Simulation summary

We ran HSE06 on r2SCAN geometries on an O atom (neighbours Ga at 1.87 Å (which has 3 O), Ga at 2.00 Å (5 O), In at 2.07 Å (4 O); 2.39 Å from the defect) at an O vacancy (charge +1; the missing O was bonded to 2 In, 1 Ga and 1 Zn; nearest metals Ga at 1.7 Å, In at 2.4 Å, Zn at 2.6 Å, In at 2.8 Å and Zn at 3.2 Å) in glassy InGaZnO₄ (remark: a learned potential made the glass; this form is never the stable one in HSE06) and found that its s-orbital spin population in the atom's PAW sphere is 0.007 electrons and its α minus β p-electron population in the atom's PAW sphere is 0.061 electrons.